When the B3Ru2 (11-28) surface in P63/mmc, #194 is calculated with r2SCAN, the surface energy is 3.06 J/m2.